Computed values

defect chalcopyrite HgAl2S4
functional: HSE06@PBE
theoretical smallest direct gap: 3.290 eV

MgHgSe2 [No. 160]
functional: DFT-LDA
formation energy: -0.7 eV/atom